{"formula": "molybdenum iron nitride Mo₃FeN₄", "sg": "P2/m", "case": "-3% uniaxial strain along [010]", "xc": "DFT-PBE", "magnetic moment [μ_B/atom]": 0.36}
{"formula": "Ca2FeI6", "sg": "Fm-3m", "xc": "SevenNet-l3i5 (machine-learned potential)", "lowest ω_opt(Γ) (< 0 if imaginary) [cm-1]": -123.0}
{"formula": "WMoO6", "sg": "Imma", "case": "+1% biaxial strain in the (100) plane, other dimensions held", "xc": "DFT-PBEsol", "E_strained − E_unstrained [meV atom⁻¹]": 2.829, "half-trace of the in-plane stress tensor (compression negative) [GPa]": 3.876}
{"formula": "La3Ag", "sg": "P63/mmc", "case": "at 3 GPa", "xc": "DFT-PBEsol", "length of lattice vector a [Å]": 7.012, "c [Å]": 5.093, "density [g/cm³]": 8.033, "mean NN distance [Å]": 3.179, "shortest Ag–X distance (X in the first shell) [Å]": 3.179, "longest Ag–X distance (X = first-shell neighbor) [Å]": 3.508}
{"formula": "Sc₂Zr₂Al₃ intermetallic", "sg": "P6/mmm", "xc": "PET-MAD-S 1.6 (machine-learned potential)", "formation energy from the elements [eV atom⁻¹]": -0.43}
{"formula": "Li₂BiSbO₆", "sg": "R3", "xc": "PET-MAD-S 1.6+D3(BJ) (machine-learned potential)", "Voigt–Reuss–Hill shear modulus [GPa]": 88.35, "aggregate Young's modulus Y (VRH) [GPa]": 216.1, "C11 [GPa]": 236.2, "C12 [GPa]": 57.46, "C13 [GPa]": 86.53, "C33 [GPa]": 239.3}
{"formula": "TeSiO₄", "sg": "Cmmm", "xc": "DFT-PBEsol", "remark": "doubtful: the gap is so narrow that the bands may be inverted", "effective mass of electrons [m_0]": 0.93}
{"formula": "Fe", "sg": "Fm-3m", "xc": "DFT (r2SCAN)", "remark": "doubtful", "DOS within ~0.2 eV of EF [states/eV per atom]": 1.553, "⟨vF⟩ [10⁵ m/s]": 3.857}